DFT results

We ran DFT (PBEsol) on Lu3FeO6 (space group Cmc2_1, no. 36) (on the lattice of La3FeO6) (remark: doubtful: a control may not isolate what it is meant to, or may not be quite as described) and found that its threshold energy for strong absorption (10 per micrometer) is 2.835 eV.

We ran rev-vdW-DF2 on HfSn4S4Se6 (space group P3m1, no. 156) (+1% biaxial strain in the (0001) plane) and found that its threshold energy for strong absorption (10 per micrometer) is 1.579 eV, its reflectance at 589 nm is 37.74 %, its refractive index at a wavelength of 589 nm is 3.825, its Im(ñ) at 589 nm is 1.138, its refractive index at a wavelength of 193 nm is 1.392 and its Im(ñ) at 193 nm is 2.394.

When Zn8SeTe7 (space group Pmm2, no. 25) is calculated with DFT (PBEsol), the threshold energy for strong absorption (10 per micrometer) is 2.405 eV, the reflectance at 589 nm is 31.40 %, the refractive index at a wavelength of 589 nm is 3.530 and the refractive index at a wavelength of 193 nm is 1.450.

In the lab, Bi2O3 (P21/c) shows a refractive index of 2.45 (at 589 nm). We ran r2SCAN meta-GGA on epsilon-Bi2O3 and found that its threshold energy for strong absorption (10 per micrometer) is 3.559 eV, its reflectance at 589 nm is 17.63 %, its refractive index at a wavelength of 589 nm is 2.447, its Im(ñ) at 589 nm is 0.000, its refractive index at a wavelength of 193 nm is 2.149 and its Im(ñ) at 193 nm is 1.498.

We ran HSE06+D3(BJ) on TeSe3O8 (space group Pm) (+2% uniaxial strain along [010]) and found that its threshold energy for strong absorption (10 per micrometer) is 5.137 eV, its reflectance at 589 nm is 12.35 %, its refractive index at a wavelength of 589 nm is 2.084, its Im(ñ) at 589 nm is 0.000, its refractive index at a wavelength of 193 nm is 2.473 and its Im(ñ) at 193 nm is 1.271.

In the lab, MgTiO3 (geikielite (hexagonal), R-3) shows a refractive index of 2.19 (mean index). When MgTiO3 perovskite (space group Pnma, no. 62) is calculated with HSE06 hybrid DFT, the threshold energy for strong absorption (10 per micrometer) is 4.261 eV, the reflectance at 589 nm is 15.42 %, the refractive index at a wavelength of 589 nm is 2.293, the Im(ñ) at 589 nm is 0.000, the refractive index at a wavelength of 193 nm is 1.595 and the Im(ñ) at 193 nm is 1.614.

We ran rev-vdW-DF2 on YInCl6 (space group C2/c, no. 15) and found that its threshold energy for strong absorption (10 per micrometer) is 3.951 eV, its reflectance at 589 nm is 10.99 %, its refractive index at a wavelength of 589 nm is 1.992, its Im(ñ) at 589 nm is 0.000, its refractive index at a wavelength of 193 nm is 2.098 and its Im(ñ) at 193 nm is 0.716.

When cubic perovskite KYbF3 (space group Pm-3m, no. 221) is calculated with HLE17, the threshold energy for strong absorption (10 per micrometer) is 9.813 eV, the reflectance at 589 nm is 2.489 %, the refractive index at a wavelength of 589 nm is 1.375, the Im(ñ) at 589 nm is 0.000, the refractive index at a wavelength of 193 nm is 1.433 and the Im(ñ) at 193 nm is 0.000.

When LiTiPtGa (space group F-43m) (on the lattice of LiZrPtGa) is calculated with HSE12s, the threshold energy for strong absorption (10 per micrometer) is 1.893 eV, the reflectance at 589 nm is 61.62 %, the refractive index at a wavelength of 589 nm is 7.139, the Im(ñ) at 589 nm is 2.854, the refractive index at a wavelength of 193 nm is 1.076 and the Im(ñ) at 193 nm is 2.365.

We ran rev-vdW-DF2 on SbSeBr (space group P3m1) and found that its threshold energy for strong absorption (10 per micrometer) is 1.804 eV, its reflectance at 589 nm is 42.27 %, its refractive index at a wavelength of 589 nm is 4.487, its Im(ñ) at 589 nm is 0.992, its refractive index at a wavelength of 193 nm is 0.802 and its Im(ñ) at 193 nm is 1.531.

We ran DFT (PBEsol) on K5H4Cl (space group R-3m, no. 166) and found that its threshold energy for strong absorption (10 per micrometer) is 3.542 eV, its reflectance at 589 nm is 7.902 %, its refractive index at a wavelength of 589 nm is 1.782, its Im(ñ) at 589 nm is 0.000, its refractive index at a wavelength of 193 nm is 1.310 and its Im(ñ) at 193 nm is 0.371.

We ran HSE06 hybrid DFT on Ba2SnO2Se2 (space group P2_1/m, no. 11) and found that its threshold energy for strong absorption (10 per micrometer) is 3.550 eV, its reflectance at 589 nm is 15.92 %, its refractive index at a wavelength of 589 nm is 2.328, its Im(ñ) at 589 nm is 0.000, its refractive index at a wavelength of 193 nm is 2.409 and its Im(ñ) at 193 nm is 1.569.

We ran DFT (PBEsol) on KAlSe2 (space group I4/mcm, no. 140) (+2.4% biaxial strain in the (001) plane) and found that its threshold energy for strong absorption (10 per micrometer) is 3.707 eV, its reflectance at 589 nm is 18.81 %, its refractive index at a wavelength of 589 nm is 2.532, its Im(ñ) at 589 nm is 0.000, its refractive index at a wavelength of 193 nm is 1.937 and its Im(ñ) at 193 nm is 2.017.

When Zn3HgSSe3 (space group Pm, no. 6) is calculated with M06-HF, the threshold energy for strong absorption (10 per micrometer) is 7.073 eV, the reflectance at 589 nm is 11.16 %, the refractive index at a wavelength of 589 nm is 2.003, the Im(ñ) at 589 nm is 0.000, the refractive index at a wavelength of 193 nm is 2.364 and the Im(ñ) at 193 nm is 0.000.

When WSI4 (space group P-1, no. 2) is calculated with rev-vdW-DF2, the threshold energy for strong absorption (10 per micrometer) is 0.847 eV, the reflectance at 589 nm is 39.10 %, the refractive index at a wavelength of 589 nm is 2.759, the Im(ñ) at 589 nm is 1.998, the refractive index at a wavelength of 193 nm is 1.981 and the Im(ñ) at 193 nm is 0.870.

In the lab, unstrained WO3 (P21/c) shows a refractive index of 2.3. We ran TPSSh on tetragonal WO3 (space group P4/ncc) (-1.5% uniaxial strain along [001]) (remark: doubtful: the cell's symmetry or starting geometry may have kept it from a lower structure) and found that its threshold energy for strong absorption (10 per micrometer) is 2.600 eV, its reflectance at 589 nm is 24.44 %, its refractive index at a wavelength of 589 nm is 2.956, its Im(ñ) at 589 nm is 0.020, its refractive index at a wavelength of 193 nm is 1.139 and its Im(ñ) at 193 nm is 1.908.

When Y2Ga4ScAlN8 (space group Amm2, no. 38) is calculated with HLE16, the threshold energy for strong absorption (10 per micrometer) is 4.030 eV, the reflectance at 589 nm is 17.82 %, the refractive index at a wavelength of 589 nm is 2.461, the Im(ñ) at 589 nm is 0.000, the refractive index at a wavelength of 193 nm is 2.401 and the Im(ñ) at 193 nm is 1.889.

Measurements on Sc2Si2O7 (C2/m) at ambient pressure find a refractive index of 1.803 (at 589 nm, greatest principal value). We ran GW (G0W0@HSE06) on thortveitite (Sc2Si2O7) (at 10 GPa) and found that its threshold energy for strong absorption (10 per micrometer) is 8.957 eV, its reflectance at 589 nm is 6.505 %, its refractive index at a wavelength of 589 nm is 1.685, its Im(ñ) at 589 nm is 0.000, its refractive index at a wavelength of 193 nm is 1.827 and its Im(ñ) at 193 nm is 0.000.

When unstrained SnSe (Pnma) is measured, the refractive index is 3.8 (at 589 nm). We ran DFT-LDA on SnSe (space group I4/mmm, no. 139) (on the lattice of PbSe) and found that its threshold energy for strong absorption (10 per micrometer) is 0.967 eV, its reflectance at 589 nm is 57.97 %, its refractive index at a wavelength of 589 nm is 4.447, its Im(ñ) at 589 nm is 3.557, its refractive index at a wavelength of 193 nm is 1.407 and its Im(ñ) at 193 nm is 1.347.

When CuSiBiS (space group R3m, no. 160) is calculated with TASK, the threshold energy for strong absorption (10 per micrometer) is 2.000 eV, the reflectance at 589 nm is 35.30 %, the refractive index at a wavelength of 589 nm is 3.817, the Im(ñ) at 589 nm is 0.627, the refractive index at a wavelength of 193 nm is 2.043 and the Im(ñ) at 193 nm is 1.859.

When Mo3WSe12 (space group Cm) is calculated with rev-vdW-DF2, the threshold energy for strong absorption (10 per micrometer) is 0.905 eV, the reflectance at 589 nm is 45.32 %, the refractive index at a wavelength of 589 nm is 3.440, the Im(ñ) at 589 nm is 2.335, the refractive index at a wavelength of 193 nm is 1.220 and the Im(ñ) at 193 nm is 1.194.

We ran HSE06 hybrid DFT on SnZnSi2O6 (space group R3) (on the lattice of SnZnGe2O6) and found that its threshold energy for strong absorption (10 per micrometer) is 4.386 eV, its reflectance at 589 nm is 9.545 %, its refractive index at a wavelength of 589 nm is 1.894, its Im(ñ) at 589 nm is 0.000, its refractive index at a wavelength of 193 nm is 2.011 and its Im(ñ) at 193 nm is 0.876.

When HfTiFe3P2 (space group R3m, no. 160) is calculated with HSE06 hybrid DFT, the threshold energy for strong absorption (10 per micrometer) is 2.216 eV, the reflectance at 589 nm is 46.44 %, the refractive index at a wavelength of 589 nm is 5.263, the Im(ñ) at 589 nm is 0.287, the refractive index at a wavelength of 193 nm is 2.038 and the Im(ñ) at 193 nm is 2.540.

When SrCa4MgO6 (space group C2/m, no. 12) is calculated with HSE06 hybrid DFT, the threshold energy for strong absorption (10 per micrometer) is 5.892 eV, the reflectance at 589 nm is 8.249 %, the refractive index at a wavelength of 589 nm is 1.806, the Im(ñ) at 589 nm is 0.000, the refractive index at a wavelength of 193 nm is 2.231 and the Im(ñ) at 193 nm is 0.311.